Formula & Case & Functional & Remark & Log10 of an upper bound on the rate constant in s⁻¹ (300 °C, in 100 Pa of N2) \\
\hline
the gas-phase reaction NbF3 → NbF2 + F & - & a collision-limit estimate on CCSD(T)//PBE0-D3(BJ) with Lindemann falloff & not checked against measurements; a ground state's spin is unsure & -35.4 \\
gas-phase reaction AlH2(Me-amd) → AlH2 + Me-amd & Me-amd: N,N'-dimethylacetamidinate & a collision-limit estimate on ωB97M(2)//PBE0-D3(BJ) with Lindemann falloff & not checked against measurements & -27.2 \\
gas-phase reaction Al(C2H5)2Br → Al(C2H5)2 + Br & - & a collision-limit estimate on PBE0-D3(BJ) with Lindemann falloff & not checked against measurements & -22.4 \\
the gas-phase reaction cyclo[CHCHCHCHCHCHCHCH] → cyclo[CCHCHCHCHCHCHCH] + H & - & a collision-limit estimate on r2SCAN-D4//PBE0-D3(BJ) with Lindemann falloff & not checked against measurements & -15.7 \\
gas-phase reaction SiI3N(C(CH3)(NCH3))(CH3) → SiI2N(C(CH3)(NCH3))(CH3) + I & - & a collision-limit estimate on r2SCAN-D4//PBE0-D3(BJ) with Lindemann falloff & not checked against measurements & -5.2 \\
gas-phase reaction AlF3 → AlF2 + F & - & a collision-limit estimate on PBE0-D3(BJ) with Lindemann falloff & not checked against measurements & -42.0 \\
the gas-phase reaction CHCCHCHCCH → CHCCHCCCH + H & - & a collision-limit estimate on PBE0-D3(BJ) with Lindemann falloff & not checked against measurements & -19.1 \\
gas-phase reaction CF3CHCHC(CF3)O → CF3CHCHCO + CF3 & - & a collision-limit estimate on ωB97M-V//PBE0-D3(BJ) with Lindemann falloff & not checked against measurements & -9.6 \\
gas-phase reaction Al(CH3CH(CH3)O)Cl2 → Al(CH3CHO)Cl2 + CH3 & - & a collision-limit estimate on ωB97M-V//PBE0-D3(BJ) with Lindemann falloff & not checked against measurements & -13.8 \\
gas-phase reaction Co(Me-amd)2 → Co(Me-amd) + Me-amd & Me-amd: N,N'-dimethylacetamidinate & a collision-limit estimate on ωB97M-V//PBE0-D3(BJ) with Lindemann falloff & not checked against measurements; a ground state's spin is unsure & -16.6 \\
gas-phase reaction Hf(N(CH3)2)3Cp → Hf(N(CH3)2)3 + Cp & - & a collision-limit estimate on r2SCAN-D4//PBE0-D3(BJ) with Lindemann falloff & not checked against measurements & -15.3 \\
gas-phase reaction Al(hfac)I2 → Al(hfac)I + I & hfac: hexafluoroacetylacetonate & a collision-limit estimate on ωB97M-V//PBE0-D3(BJ) with Lindemann falloff & not checked against measurements & -7.8 \\